DFT results

We ran r²SCAN on W2MnB2 (Immm) and found that its intensity reflection coefficient at 450 nm is 50 %, its intensity reflection coefficient at 550 nm is 55 %, its intensity reflection coefficient at 633 nm is 58 % and its intensity reflection coefficient at 650 nm is 58 %.

When La2Ir2Al intermetallic (#71) is calculated with r²SCAN, the intensity reflection coefficient at 450 nm is 48 %, the intensity reflection coefficient at 550 nm is 44 %, the intensity reflection coefficient at 633 nm is 47 % and the intensity reflection coefficient at 650 nm is 48 %.

We ran r²SCAN on YHfNi2Al4 intermetallic (#38) and found that its intensity reflection coefficient at 450 nm is 49 %, its intensity reflection coefficient at 550 nm is 54 %, its intensity reflection coefficient at 633 nm is 55 % and its intensity reflection coefficient at 650 nm is 56 %.

We ran r²SCAN on La6CoIr2Pt intermetallic (#146) and found that its intensity reflection coefficient at 450 nm is 46 %, its intensity reflection coefficient at 550 nm is 48 %, its intensity reflection coefficient at 633 nm is 49 % and its intensity reflection coefficient at 650 nm is 51 %.

When the nickel rhodium oxide NiRhO2 (#47) is calculated with r2SCAN+U, the intensity reflection coefficient at 450 nm is 43 %, the intensity reflection coefficient at 550 nm is 40 %, the intensity reflection coefficient at 633 nm is 42 % and the intensity reflection coefficient at 650 nm is 42 %.

We ran r²SCAN on Sc3AuGa2 (P4/mmm) and found that its intensity reflection coefficient at 450 nm is 50 %, its intensity reflection coefficient at 550 nm is 55 %, its intensity reflection coefficient at 633 nm is 57 % and its intensity reflection coefficient at 650 nm is 58 %.

When Sc4IrAu3 intermetallic (#123) is calculated with r²SCAN, the intensity reflection coefficient at 450 nm is 28 %, the intensity reflection coefficient at 550 nm is 32 %, the intensity reflection coefficient at 633 nm is 51 % and the intensity reflection coefficient at 650 nm is 54 %.

When Mg2AgAu5 (I4/mmm) is calculated with r²SCAN, the intensity reflection coefficient at 450 nm is 61 %, the intensity reflection coefficient at 550 nm is 63 %, the intensity reflection coefficient at 633 nm is 76 % and the intensity reflection coefficient at 650 nm is 79 %.

We ran r²SCAN on Sr4GaGe3 (Pmm2) and found that its intensity reflection coefficient at 450 nm is 45 %, its intensity reflection coefficient at 550 nm is 42 %, its intensity reflection coefficient at 633 nm is 38 % and its intensity reflection coefficient at 650 nm is 37 %.

When Ni2RhPd (Pmmm) is calculated with r²SCAN, the intensity reflection coefficient at 450 nm is 68 %, the intensity reflection coefficient at 550 nm is 72 %, the intensity reflection coefficient at 633 nm is 75 % and the intensity reflection coefficient at 650 nm is 75 %.

When Sc3Ru3GeSi2 (P-62m) is calculated with r²SCAN, the intensity reflection coefficient at 450 nm is 50 %, the intensity reflection coefficient at 550 nm is 46 %, the intensity reflection coefficient at 633 nm is 55 % and the intensity reflection coefficient at 650 nm is 57 %.

We ran r²SCAN on CuAgAu2 intermetallic (#123) and found that its intensity reflection coefficient at 450 nm is 48 %, its intensity reflection coefficient at 550 nm is 64 %, its intensity reflection coefficient at 633 nm is 81 % and its intensity reflection coefficient at 650 nm is 85 %.

We ran r²SCAN on La2AuO4 (I4/mmm) and found that its intensity reflection coefficient at 450 nm is 12 %, its intensity reflection coefficient at 550 nm is 6 %, its intensity reflection coefficient at 633 nm is 32 % and its intensity reflection coefficient at 650 nm is 43 %.

When B20 rhodium silicide (#198) is calculated with r²SCAN, the intensity reflection coefficient at 450 nm is 47 %, the intensity reflection coefficient at 550 nm is 44 %, the intensity reflection coefficient at 633 nm is 37 % and the intensity reflection coefficient at 650 nm is 36 %.

We ran r²SCAN on Ca2Zn4GeSi3 (P-4m2) and found that its intensity reflection coefficient at 450 nm is 56 %, its intensity reflection coefficient at 550 nm is 49 %, its intensity reflection coefficient at 633 nm is 46 % and its intensity reflection coefficient at 650 nm is 46 %.

When Ca2Ni4AsP3 (P-4m2) is calculated with r²SCAN, the intensity reflection coefficient at 450 nm is 33 %, the intensity reflection coefficient at 550 nm is 45 %, the intensity reflection coefficient at 633 nm is 56 % and the intensity reflection coefficient at 650 nm is 57 %.